Calculated properties

| crystal | symmetry | case | functional | remark | mean Fermi velocity [×10⁵ m/s] |
|---|---|---|---|---|---|
| TaNiGe | Pnma | geometry optimized at the r²SCAN level, axis convention b < a < c | r2SCAN meta-GGA | - | 3.29 |
| CrB-type NiB | - | r²SCAN geometry, a < c < b setting | LAK | - | 5.80 |
| HfRhGe | Pnma | geometry optimized at the r²SCAN level, axis convention b < a < c | HSE06 hybrid DFT | - | 3.74 |
| SrGaSn | P63/mmc | at the r2SCAN equilibrium geometry | r2SCAN meta-GGA | - | 5.29 |
| Lu5Pb3 | P63/mcm | r2SCAN structure | LAK | - | 3.06 |
| Rh4Pb5 | Fmmm | relaxed using the r2SCAN functional, a the shortest axis and c the longest | r2SCAN meta-GGA | - | 4.73 |
| BaPdSn3 | I4mm | at the r2SCAN equilibrium geometry | r2SCAN+SOC | - | 8.14 |
| Hf2Rh | Fd-3m | r2SCAN structure | HSE06 hybrid DFT | - | 2.89 |
| LuIrSn | P-62m | r2SCAN structure | r2SCAN+SOC | - | 4.48 |
| Y4Rh9Si5 | R-3m | at the r2SCAN equilibrium geometry | LAK | - | 4.42 |
| HfVSi | P4/nmm | at the r2SCAN equilibrium geometry | r2SCAN+SOC | - | 4.88 |
| CaZn11 | I41/amd | at the r2SCAN equilibrium geometry | r2SCAN meta-GGA | - | 8.73 |
| 6R-CaSi2 | R-3m | at the r2SCAN equilibrium geometry | DFT (PBEsol) | - | 6.49 |
| TiAl3-type NbGa3 | - | at the r2SCAN equilibrium geometry | DFT (PBEsol) | - | 4.87 |
| CaPtGa | Pnma | r2SCAN structure, axes b < a < c | DFT (PBEsol) | - | 5.31 |
| Heusler YPd2Pb | Fm-3m | at the r2SCAN equilibrium geometry | DFT (PBEsol) | the lattice has imaginary phonons at 295 K in one or more functionals | 6.56 |
| In2Bi | P63/mmc | r2SCAN structure | HSE06 hybrid DFT | without dispersion, so weakly bound layers or chains may lie too far apart | 11.6 |
| Cu2Mo3Se4 | P-1 | relaxed using the r2SCAN functional, a the shortest axis and c the longest | HSE06 hybrid DFT | - | 2.27 |
| Heusler Pd2ScAl | - | at the r2SCAN equilibrium geometry | r2SCAN meta-GGA | the lattice has imaginary phonons at 295 K in one or more functionals | 6.93 |
| SrRu2P2 | I4/mmm | at the r2SCAN equilibrium geometry | HSE06 hybrid DFT | - | 7.16 |
| SrSnP | P4/nmm | at the r2SCAN equilibrium geometry | r2SCAN+SOC | without dispersion, so weakly bound layers or chains may lie too far apart | 9.14 |
| CaCuBi | P63/mmc | at the r2SCAN equilibrium geometry | LAK | without dispersion, so weakly bound layers or chains may lie too far apart; its Fermi surface is small, so slight doping could change this greatly; it has a gap, or nearly one, in some functional, so may be no metal | 4.17 |
| Ni2Ta9S6 | P-62m | r2SCAN structure | r2SCAN meta-GGA | - | 2.11 |
| SrPdIn4 | Cmcm | r2SCAN structure, axes a < c < b | HSE06 hybrid DFT | - | 9.60 |